First-principles data

Q: What does DFT (r2SCAN) give for brittle cleavage along a (111) sheet of C solutes occupying Si lattice sites in Si (silicon) (Fd-3m) (1.95 C per nm² or 1 per 4 primitive cells of the plane, neutral cell, cut between atomic planes 2.36 Å apart, with C on the relaxed surface after cleaving)?
A: The Bader charge on C is -2.25 e, the minimum C-Si distance is 1.882 Å and the z(C) − z(topmost host atom) is -0.56 Å.

Q: What does r2SCAN on r2SCAN+rVV10 geometries give for a C atom (bonded to 3 H and C; one of 3 alike) of intact adsorbed AlEt3 on 4H-SiC(0001) with each outermost Si capped by one OH (coverage 1.02 per nm²) (remark: an idealized termination)?
A: The ground-state Bader charge of C is 0.06 e, the q<sub>Bader</sub>(C) with the core hole (hole charge included) is -1.06 e, the adsorbate's uptake of Bader electrons in response to core ionisation (overstates the charge transfer) is 0.07 and the initial-state C 1s CLS range over like atoms (max − min) is 0.15 eV.

Task: estimate the r2SCAN on r2SCAN+rVV10 geometries result for a C atom (in C8H26N4Sn; bonded to 3 H and N; one of 8 alike) of reacted Sn(NMe2)4 (turned into C8H26N4Sn (with H2 from the slab, on O)) on α-quartz SiO2(0001) with 9.7 geminal silanols per nm² (coverage 0.70 per nm²) (remark: other products may be lower).
Answer: ground-state Bader charge of C 0.27 e, q<sub>Bader</sub>(C) with the core hole (hole charge included) -0.79 e, adsorbate's uptake of Bader electrons in response to core ionisation (overstates the charge transfer) 0.10 and initial-state C 1s CLS range over like atoms (max − min) 0.52 eV

Q: What does r2SCAN on r2SCAN+rVV10 geometries give for a C atom (bonded to O and Mo; one of 6 alike) of intact adsorbed Mo(CO)6 on hydroxylated (-111) surface of monoclinic ZrO<sub>2</sub> with 4.5 bridging OH groups per nm² (coverage 0.75 per nm²) (remark: less sure, as electrons probably drifted into a level that the hole pulls down)?
A: The q<sub>Bader</sub>(C) with the core hole (hole charge included) is 0.38 e and the adsorbate's uptake of Bader electrons in response to core ionisation (overstates the charge transfer) is 0.09.

Q: What does r2SCAN on r2SCAN+rVV10 geometries give for a C atom (in CH3; bonded to 3 H, and to O of the surface) of reacted AlMe2Cl (split into CH3AlCl (on Ir and O) and CH3 (on O)) on Ir(111), with a quarter layer of O in fcc hollows (2×2) (coverage 0.98 per nm²) (remark: other products may be lower)?
A: The ground-state Bader charge of C is 0.43 e, the q<sub>Bader</sub>(C) with the core hole (hole charge included) is -0.61 e and the adsorbate's uptake of Bader electrons in response to core ionisation (overstates the charge transfer) is 0.82.

Task: estimate the r2SCAN on r2SCAN+rVV10 geometries result for a C atom (in C2H5Zn; bonded to 2 H, C and Zn) of the adsorbed product of the step O-H* + ZnEt2 → O-ZnEt* + C2H6 on OH-terminated amorphous InGaZnO<sub>4</sub> (6.9 OH nm⁻²) (coverage 0.86 per nm²) (remark: one small patch, and a learned potential made the glass; the surface is metastable, as it has a lower form; the product may have lower forms).
Answer: ground-state Bader charge of C -0.26 e, q<sub>Bader</sub>(C) with the core hole (hole charge included) -1.12 e and adsorbate's uptake of Bader electrons in response to core ionisation (overstates the charge transfer) 0.18

Task: estimate the r2SCAN on r2SCAN+rVV10 geometries result for a C atom (bonded to 3 H and Si; one of 3 alike) of intact adsorbed SiMe3(OMe) on amorphous HfO2 with 6.7 OH per nm² (coverage 0.84 per nm²) (remark: one small patch, and a learned potential made the glass).
Answer: ground-state Bader charge of C -0.63 e, q<sub>Bader</sub>(C) with the core hole (hole charge included) -1.43 e, adsorbate's uptake of Bader electrons in response to core ionisation (overstates the charge transfer) 0.09 and initial-state C 1s CLS range over like atoms (max − min) 0.36 eV

Task: estimate the r2SCAN on r2SCAN+rVV10 geometries result for a C atom (in C10H14IrO4; bonded to 3 H and C; one of 4 alike) of the adsorbed product of the step O-H* + Ir(acac)3 → O-Ir(acac)2* + Hacac on hydroxylated α-Al<sub>2</sub>O<sub>3</sub>(0001) (15.3 bridging OH/nm²) (coverage 0.73 per nm²) (remark: the product may have lower forms).
Answer: ground-state Bader charge of C 0.01 e, q<sub>Bader</sub>(C) with the core hole (hole charge included) -1.11 e, adsorbate's uptake of Bader electrons in response to core ionisation (overstates the charge transfer) 0.16 and initial-state C 1s CLS range over like atoms (max − min) 0.47 eV

Q: What does r2SCAN on r2SCAN+rVV10 geometries give for a C atom (bonded to 3 H and Ga) of intact adsorbed GaMe on pristine Cu(111) (coverage 1.14 per nm²) (remark: the hole is probably overscreened in this small cell)?
A: The q<sub>Bader</sub>(C) with the core hole (hole charge included) is -1.21 e and the adsorbate's uptake of Bader electrons in response to core ionisation (overstates the charge transfer) is 0.77.

Q: What does r2SCAN on r2SCAN+rVV10 geometries give for a C atom (bonded to H and 2 C) of intact adsorbed hexafluoroacetylacetone (enol) on O-terminated TiN(111) (1 ML of O on the sites of the next N layer, with H on one third of the O atoms) (coverage 1.08 per nm²) (remark: an idealized termination; a bond of the surface opens)?
A: The ground-state Bader charge of C is 0.03 e, the q<sub>Bader</sub>(C) with the core hole (hole charge included) is -1.24 e and the adsorbate's uptake of Bader electrons in response to core ionisation (overstates the charge transfer) is 0.67.

Q: What does r2SCAN on r2SCAN+rVV10 geometries give for a C atom (bonded to 3 H and N) of gaseous methylamine (MeNH2) (isolated molecule)?
A: The ground-state Bader charge of C is 0.38 e and the q<sub>Bader</sub>(C) with the core hole (hole charge included) is -0.76 e.

Task: estimate the r2SCAN on r2SCAN+rVV10 geometries result for a C atom (bonded to 3 H and C) of intact adsorbed acetic acid on (111)-oriented CoSi<sub>2</sub> with a bare surface ending in the atomic planes Si, Co, Si (coverage 0.91 per nm²) (remark: at best metastable, as a reacted form is lower).
Answer: ground-state Bader charge of C 0.06 e